| Compound | Space group | System | Method | Elastic Debye temperature θD [K] |
|---|---|---|---|---|
| Hg₃Ta | P6̄m2, #187 | lattice parameters set to TaAu₃ values | r²SCAN | 226.2 |